Computed values

* Ti4NbCo5 (110) [P4/mmm, tetragonal], 8.2 Å thick layer: DFT (PBEsol) mean NN distance 2.431 angstrom, film thickness (nucleus to nucleus) 6.405 angstrom, minimum distance between any two atoms 2.312 angstrom
* CsNa2CuS2 [I4mm], neutral Cu vacancy, 30-atom cell, from the pure elements: MACE-MPA-0 (machine-learned potential) formation energy 0.7 eV
* Ag5Al [P-62m, hexagonal]: r2SCAN meta-GGA cell volume per atom 17 Å3/atom
* NiAs-type PtSn [P63/mmc], Ir substituting for Pt, 1 in 16: OFR2 (remark: doubtful: it includes the strain energy of another functional's geometry) ΔE_sub 0.5 eV
* MnIn2SnO6 [R-3], neutral Cu interstitial, 30-atom cell: r2SCAN meta-GGA (remark: not the ground state) N(E) within ~0.4 eV of E_F 0.050 states/eV per atom, spin polarization near the Fermi level -8.55 %, total magnetic moment per cell 14.99 Bohr magnetons, largest atomic spin magnetic moment 4.408 Bohr magnetons
* Zr2Co2Sn (100) [Cmmm, orthorhombic], 7.8 Å thick layer: HSE06 hybrid DFT N(E) within ~0.2 eV of E_F 0.461 states/eV per atom
* CuIn [I4/m]: DFT-LDA N(E) within ~0.4 eV of E_F 0.365 states/eV per atom
* ordered In0.8Ga0.2P0.8As0.2 (100) [Imm2, orthorhombic], 6.2 Å thick layer: PET-OMAD-S (machine-learned potential) surface energy 0.7 J/m^2
* CaMn4Al8 [I4/mmm, tetragonal], V_{Mn}^0, 26-atom cell, μ_i = μ_i(pure element): HSE06 hybrid DFT (remark: doubtful: it includes the strain energy of another functional's geometry) formation energy -6.9 eV
* Cs3Rb2AuBiSb [R3m]: DFT (PBEsol) cell volume per atom 43 Å3/atom
* CuSbS [Pnma, orthorhombic], Bi_{Sb}, site fraction 1/8: SevenNet-0 (machine-learned potential) ΔE_sub 0.1 eV
* Ba2MgSeO6 [Fm-3m, cubic]: SOGGA (remark: doubtful) harmonic mean of the directional hole effective masses 1.374 mₑ
* NbTe2 [P6_3/mmc, hexagonal]: rVV10 formation energy per atom -0.4 eV/atom
* Y2CoInGa [Cm, monoclinic]: PET-OMat-S (machine-learned potential) (remark: doubtful: the cell and its end members may not have kept one structure) ΔE_mix vs. C2/m Y2CoGa2 and C2/m Y2CoIn2 27.35 meV per atom
* Ca2ZrPt3Ge4 [P-4m2]: MS-B86bl N(E) within ~0.4 eV of E_F 0.444 states/eV per atom
* Mg4Au3As [R-3m, rhombohedral]: DFT (PBEsol) bulk elastic modulus 81 GPa
* ordered Hf1.5Zr1.5NbN4 [C2/m, monoclinic], V_{Nb}^0, 48-atom supercell: DFT (PBEsol) (remark: doubtful: it relaxed to a cell whose proportions differ from the given one's by over 8%) N(E) within ~0.4 eV of E_F 0.290 states/eV per atom
* WTiMo2Se8 [Pmm2, orthorhombic], Mo_{i}^0, 24-atom supercell: OFR2 (remark: doubtful: the average over energy may be far from the value at the Fermi level itself, and can even change the other way) N(E) within ~0.4 eV of E_F 0.116 states/eV per atom
* ScIrCoGa [F-43m]: BEEF-vdW N(E) within ~0.2 eV of E_F 0.261 states/eV per atom, mean Fermi speed 3.189 10⁵ m/s
* Ga3BNP3 [Amm2]: HSE06 hybrid DFT computed widest band gap in the vicinity of the Fermi level 0.531 eV, computed HOMO-LUMO energy gap ΔE_HL 0.531 eV
* Rb2AuCuTe2 (010) [C2/m, monoclinic], 8.1 Å thick layer: revTPSS (remark: doubtful: it includes the strain energy of another functional's geometry) surface energy 0.3 J/m^2
* Pt3Ag5 [P4/mmm]: r2SCAN+D3(BJ)-ATM (remark: doubtful) N(E) within ~0.4 eV of E_F 0.694 states/eV per atom
* Be2Re [P63/mmc], (10-10) surface, 3.8 Å film: r2SCAN meta-GGA surface energy 3.8 J/m^2
* MnCoGa2 [P4/mmm, tetragonal]: DFT (PBEsol) N(E) within ~0.4 eV of E_F 0.538 states/eV per atom, spin polarization near the Fermi level -17.00 %, largest atomic spin magnetic moment 2.391 Bohr magnetons